DFT results

BaAc2MnS5 [I4/mcm, no. 140] was studied in r2SCAN+rVV10, where its magnetization M equals 0.0 Bohr magnetons per atom.

Within r²SCAN, NaCuSe2 [Pnnm, no. 58] is found to have an energy spacing of the two uppermost valence bands of 0.03 eV.

PtCu2Au3 [C2/m, no. 12] was studied in r²SCAN, where its E_form equals -0.1 eV per atom.

La2NiIrO6 [P-1] was studied in r2SCAN+U, where its energy above the convex hull equals 11 meV atom⁻¹, its calculated density equals 8.41 g/cm³ and its formation energy with SOC equals -2.491 eV per atom.

Within r²SCAN, Mg4TiZn5 [P4/mmm, no. 123] is found to have a minimum titanium–zinc bond distance d_min of 2.73 Å and a minimum magnesium–zinc bond distance d_min of 2.82 Å.

Within r²SCAN, W2MoAl [P4_2/mmc, no. 131] is found to have an electronic density of states N(E_F) with SO coupling of 0.40 per eV per atom.

Li4NiPdO6 [C2, no. 5] was studied in r2SCAN+U, where its average Bader volume of Li equals 2.8 Å³, its average Bader volume of Ni equals 6.6 Å³, its average Bader volume of Pd equals 10.6 Å³ and its average Bader volume of O equals 12.1 Å³.

KNa2BaFeTi3Si4O18 [P1, no. 1] was studied in HSE, where its computed E_g equals 4.0 eV.

Within r2SCAN+U, MnB2S4O16 [P2_1/c, no. 14] is found to have a K/G of 2.10, a longitudinal wave speed c_L of 5.07 km/s, a transverse elastic wave velocity v_t of 2.73 km/s, an average sound velocity of 3.05 km/s, a Debye temperature of 394 K and an amorphous limit of the lattice thermal conductivity of 1.1 W m⁻¹ K⁻¹.

Y2AsSe [R-3m] was studied in r²SCAN, where its mean energy of the filled selenium 4p states measured from the Fermi level equals -4.93 eV.

CaNi(CO3)2 [R-3, no. 148] was studied in r2SCAN+U, where its K_0 equals 109 GPa.

Within r2SCAN shifted to the HSE06 gap, Rb2Cu3F8 [C2/m, no. 12] is found to have a static index of refraction (electronic only) of 1.44, an electronic contribution to the dielectric constant of 2.08, a n(589 nm) of 1.45, a Δn (long-wavelength limit) of 0.059, a double refraction for 589 nm light of 0.063 and a ν_d of 70.